Simulation summary

## MgGeS3 (space group R-3)
TASK results
harmonic average of the effective mass of holes over crystal directions: 0.713 m₀

## Ag2CdSiS4 (space group Pmn21)
r2SCAN meta-GGA results
harmonic average of the effective mass of holes over crystal directions: 0.913 m₀

## Ac2Lu2TeS5 (space group Amm2)
r²SCAN+D3(BJ)-ATM results
harmonic average of the effective mass of holes over crystal directions: 0.620 m₀
mixing enthalpy with respect to Cmcm AcLuS3 and Cmcm AcLuTe3: 60.93 meV per atom

## Y2Se2Te (space group Immm)
r2SCAN meta-GGA results
remark: doubtful
harmonic average of the effective mass of holes over crystal directions: 0.347 m₀

## Mg3Cd3HfO8 (space group C2/m)
r2SCAN meta-GGA results
remark: doubtful
harmonic average of the effective mass of holes over crystal directions: 0.757 m₀

## CsNaH2I4 (space group I422)
GGA-PBEsol results
harmonic average of the effective mass of holes over crystal directions: 0.769 m₀

## BaSrPH (space group P63mc)
TASK results
remark: doubtful
harmonic average of the effective mass of holes over crystal directions: 1.632 m₀

## BaO4IBr (space group Aea2)
SOGGA results
harmonic average of the effective mass of holes over crystal directions: 1.450 m₀